Task: estimate the MACE-MPA-0 (machine-learned potential) result for tetragonal Zr2CoNiBi2 (No. 115).
Answer: E_f -0.4 eV atom⁻¹

Q: What does GGA-PBEsol give for tetragonal AgIn3P2Se2 (No. 115)?
A: The E_f is -0.3 eV atom⁻¹.

Task: estimate the GGA-PBEsol result for tetragonal Pt4CoAl5 (No. 123).
Answer: E_f -0.9 eV atom⁻¹

Task: estimate the GGA-PBEsol result for SrAu2GaAl (I-4m2).
Answer: E_f -0.6 eV atom⁻¹

Task: estimate the GGA-PBEsol result for monoclinic Sc3SbTe2 (No. 12) (C2/m-ordered).
Answer: E_f -1.1 eV atom⁻¹

Q: What does TPSS give for orthorhombic WCu3 (No. 71) (remark: doubtful: it includes the strain energy of another functional's geometry)?
A: The E_f is 0.5 eV atom⁻¹.

Q: What does BEEF-vdW give for tetragonal W2Mn4GeSi (No. 123)?
A: The E_f is -0.1 eV atom⁻¹.

Q: What does r²SCAN give for α-NaSbS2 (initial space group P-1)?
A: The E_f is -0.8 eV atom⁻¹.

Q: What does GGA-PBEsol give for TiV3Co4Si4 (Pm)?
A: The E_f is -0.7 eV atom⁻¹.

Task: estimate the r²SCAN result for Ag4Mg5Ga (P4/mmm) (remark: doubtful: it relaxed to a cell whose proportions differ from the given one's by over 8%).
Answer: E_f -0.2 eV atom⁻¹

Q: What does MACE-MPA-0 (machine-learned potential) give for orthorhombic AuAlO2 (No. 33)?
A: The E_f is -1.8 eV atom⁻¹.

Task: estimate the GGA-PBEsol result for hexagonal SrPdSb (No. 194).
Answer: E_f -0.9 eV atom⁻¹

Task: estimate the PET-MAD-S 1.6 (machine-learned potential) result for tetragonal NbPd (No. 129).
Answer: E_f -0.3 eV atom⁻¹

Task: estimate the revTPSS result for trigonal Ba2CdBr6 (No. 162) (remark: doubtful: it includes the strain energy of another functional's geometry).
Answer: E_f -1.8 eV atom⁻¹

Q: What does r²SCAN give for Co2WSi2 (I4/mmm)?
A: The E_f is -0.1 eV atom⁻¹.

Q: What does GGA-PBEsol give for ScCu5 (F-43m)?
A: The E_f is -0.2 eV atom⁻¹.